Computed values

MnCd (Pm-3m) | r2SCAN (remark: the magnetic order is undecided) | net magnetization 2.06 μB/atom
Ag₂LaSb₂ (No. 63) | r2SCAN+rVV10 | net magnetization 0.00 μB/atom
GaPdPr (No. 62) | r2SCAN (remark: 4f moments left out) | net magnetization 0.00 μB/atom
Pr3Ni4Ge4 (Immm) | r2SCAN (remark: 4f moments left out) | net magnetization 0.00 μB/atom
ordered ZnTe₀.₂₅S₀.₇₅ (No. 31) | r2SCAN+rVV10 | net magnetization 0.00 μB/atom
alpha-ZrSi (No. 62) | r2SCAN | net magnetization 0.00 μB/atom
half-Heusler AlLiSi | HSE06 | net magnetization 0.00 μB/atom
Cr₂AgYO₈ (No. 82) | r2SCAN+U | net magnetization 0.00 μB/atom
Cu5Zn2Ge (I4/mmm) | r2SCAN | net magnetization 0.00 μB/atom
PdNb₂ (No. 69) | r2SCAN | net magnetization 0.00 μB/atom
InTm₃C (No. 221) | r2SCAN (remark: 4f moments left out) | net magnetization 0.00 μB/atom
Sc₄C₃ (No. 220) | HSE06 | net magnetization 0.00 μB/atom
Zn₃Ca₂TeS₄ (No. 119) | HSE06 | net magnetization 0.00 μB/atom
Ta₃Se₂ (No. 139) | optB86b-vdW | net magnetization 0.00 μB/atom
In₆Pt₄Ca (No. 121) | r2SCAN | net magnetization 0.00 μB/atom
Au₄LiNa₂ (No. 166) | r2SCAN | net magnetization 0.00 μB/atom
ScCuSrSe₃ (No. 63) | r2SCAN | net magnetization 0.00 μB/atom
BiLuTe₃ (No. 160) | rev-vdW-DF2 | net magnetization 0.00 μB/atom
HgBaO₂ (No. 166) | r2SCAN+rVV10 | net magnetization 0.00 μB/atom
PtTe₅ (No. 10) | r2SCAN+rVV10 | net magnetization 0.00 μB/atom
Sc2HfSe4 (C2/m) | r2SCAN | net magnetization 0.00 μB/atom
beta-Cu₃Sb | r2SCAN | net magnetization 0.00 μB/atom
LaPtGa3 (I-4m2) | r2SCAN | net magnetization 0.00 μB/atom
Er₅Cs₃P₆S₂₄ (No. 9) | HSEsol (remark: 4f moments left out) | net magnetization 0.00 μB/atom